Calculated properties

* Sc(acac)3 adsorbed on Al/Sc-terminated Al3Sc(111), acac: acetylacetonate: rev-vdW-DF2 d_min(Sc–Al), adsorbate Sc to surface Al 3.10 Å, d_min(C–Sc), adsorbate C to surface Sc 2.43 Å, d_min(O–Al), adsorbate O to surface Al 1.87 Å, d_min(C–Al), adsorbate C to surface Al 2.18 Å, d_min(O–Sc), adsorbate O to surface Sc 2.17 Å, maximum C-C bond length within the adsorbate 1.53 Å